We ran PBEsol+DMFT on orthorhombic CrMoNPdW (space group Pmmm) and found that its largest long-lived d-shell local moment in the paramagnetic state is 0.863 Bohr magnetons, its largest instantaneous d-shell magnetic moment is 2.209 Bohr magnetons and its quasiparticle mass enhancement factor m*/mb is 1.474. When tetragonal titanium tungsten phosphide Ti2WP2 (space group P4/mbm) is calculated with PBEsol+DMFT, the largest long-lived d-shell local moment in the paramagnetic state is 0.110 Bohr magnetons, the largest instantaneous d-shell magnetic moment is 1.609 Bohr magnetons and the quasiparticle mass enhancement factor m*/mb is 1.093. When MoSi2-type PdTi2 (space group I4/mmm) is calculated with PBEsol+DMFT, the largest long-lived d-shell local moment in the paramagnetic state is 0.109 Bohr magnetons and the largest instantaneous d-shell magnetic moment is 1.664 Bohr magnetons. We ran PBEsol+DMFT on orthorhombic calcium copper oxide CaCu3O4 (space group Cmmm) and found that its largest long-lived d-shell local moment in the paramagnetic state is 0.475 Bohr magnetons and its largest instantaneous d-shell magnetic moment is 0.912 Bohr magnetons. When rhombohedral Fe-Co-Al compound Fe4CoAl2 (space group R-3m) is calculated with PBEsol+DMFT, the largest long-lived d-shell local moment in the paramagnetic state is 1.844 Bohr magnetons and the largest instantaneous d-shell magnetic moment is 2.345 Bohr magnetons. We ran PBEsol+DMFT on trigonal rubidium magnesium rhodium chloride RbMgRhCl6 (11-20) (space group P312) (9.4 Å thin film) and found that its largest long-lived d-shell local moment in the paramagnetic state is 0.039 Bohr magnetons and its largest instantaneous d-shell magnetic moment is 1.088 Bohr magnetons. We ran PBEsol+DMFT on the V_{Pd}^{×} defect (next to 4 Pd and 8 Pt) in tetragonal Pt-Pd compound Pt2Pd3 (space group I4/mmm) (simulation box of 25 atoms) and found that its largest long-lived d-shell local moment in the paramagnetic state is 0.102 Bohr magnetons and its largest instantaneous d-shell magnetic moment is 0.818 Bohr magnetons. When the Ni_{Mn} defect in tetragonal silver copper manganese selenide AgCu2MnSe4 (space group I-42m) (site fraction 1/4) is calculated with PBEsol+DMFT, the largest long-lived d-shell local moment in the paramagnetic state is 3.773 Bohr magnetons and the largest instantaneous d-shell magnetic moment is 3.938 Bohr magnetons. When Rh2Co3Ru (space group P-1) is calculated with PBEsol+DMFT, the largest long-lived d-shell local moment in the paramagnetic state is 0.767 Bohr magnetons, the largest instantaneous d-shell magnetic moment is 1.650 Bohr magnetons and the quasiparticle mass enhancement factor m*/mb is 1.959. We ran PBEsol+DMFT on the Ar_{i}^{×} defect in monoclinic zirconium vanadium oxide ZrVO4 (space group C2/m) (simulation box of 36 atoms) and found that its largest long-lived d-shell local moment in the paramagnetic state is 1.002 Bohr magnetons and its largest instantaneous d-shell magnetic moment is 1.568 Bohr magnetons. When the (100) surface of CrCoPt2 (space group I4/mmm) (3.7 Å film) is calculated with PBEsol+DMFT (remark: not the ground state), the largest long-lived d-shell local moment in the paramagnetic state is 4.549 Bohr magnetons and the largest instantaneous d-shell magnetic moment is 4.606 Bohr magnetons. We ran PBEsol+DMFT on the Mn_{Cu} defect in tetragonal AgCu2PSe4 (space group I-42m) (site fraction 1/8) and found that its largest long-lived d-shell local moment in the paramagnetic state is 4.736 Bohr magnetons and its largest instantaneous d-shell magnetic moment is 4.766 Bohr magnetons. We ran PBEsol+DMFT on the (110) surface of HfFe2Ge (space group Fm-3m) (8.4 Å film) and found that its largest long-lived d-shell local moment in the paramagnetic state is 0.870 Bohr magnetons, its largest instantaneous d-shell magnetic moment is 1.959 Bohr magnetons and its quasiparticle mass enhancement factor m*/mb is 1.804. We ran PBEsol+DMFT on half-Heusler ErNiSb (space group F-43m) and found that its largest long-lived d-shell local moment in the paramagnetic state is 0.000 Bohr magnetons and its largest instantaneous d-shell magnetic moment is 0.951 Bohr magnetons. When the Ag_{In} defect (site 2 of 3) in tetragonal La-Rh-In compound La2RhIn8 (space group P4/mmm) (doped with 6.25% silver) is calculated with PBEsol+DMFT, the largest long-lived d-shell local moment in the paramagnetic state is 0.045 Bohr magnetons and the largest instantaneous d-shell magnetic moment is 1.138 Bohr magnetons. When tetragonal vanadium tantalum oxide VTaO4 (space group I-4m2) is calculated with PBEsol+DMFT, the largest long-lived d-shell local moment in the paramagnetic state is 1.946 Bohr magnetons and the largest instantaneous d-shell magnetic moment is 2.157 Bohr magnetons.